DFT results

HSE06 hybrid DFT predicts that a neutral Sc-on-Mg antisite (site 1 of 2) in Mg3ScPt12 (P4/mmm) (32-atom cell, from the pure elements) (remark: doubtful: it includes the strain energy of another functional's geometry) has an E_form of -2.24 eV.